{"formula": "α-cristobalite SiO2(101) with 4.9 single silanols per nm²", "case": "etch step (*O)3Ge(OH) + HF(g) → (*O)3GeF + H2O(g) (HF replacing OH; Ge in place of the reacting Si atom), 1.63 nm² cell", "xc": "r²SCAN+rVV10", "highest occupied level of the slab (after the step, with any gaseous product gone, relative to vacuum) [eV]": -8.28, "lowest unoccupied level of the slab (after the step, with any gaseous product gone, relative to vacuum) [eV]": -1.99, "change in the cell's outward dipole (after the step, with any gaseous product gone, from the surface before the step) [e Å]": 0.00}